Simulation summary

According to HSE06 ΔSCF on r²SCAN+rVV10 geometries, a surface N atom (bonded to 2 H and Si; level with the surface's top heavy atom; one of 4 alike) of (101) face of alpha-cristobalite (SiO2) bearing 4.9 NH2 groups per square nanometer (remark: its lab check passed, but had no case like this; one of several forms of this termination; the surface is metastable, as it has a lower form) has a N 1s binding energy (referenced to the vacuum level, calibrated to one measured line) of 403.13 eV.

At the HSE06 ΔSCF on r²SCAN+rVV10 geometries level, an N atom (in C6H20N4Ta; bonded to 2 H and Ta; accepting an H bond from N) of the adsorbed product of the step N-Ta(NMe2)4* + NH3 → N-Ta(NH2)(NMe2)3* + HNMe2 (earlier: Ta(NMe2)5 binds at N-H and loses NMe2 as HNMe2) on β-Si3N4(0001) surface with 6.0 NH2 and 6.0 NH groups per nm² (coverage = 0.67/nm2) (remark: its lab check passed, but had no case like this; the product may have lower forms) shows a N 1s binding energy (referenced to the vacuum level of the adsorbate-free surface, calibrated to one measured line) of 401.91 eV and a nitrogen 1s core-electron binding energy shift (ΔCEBE) from the same level in the substrate of 1.48 eV.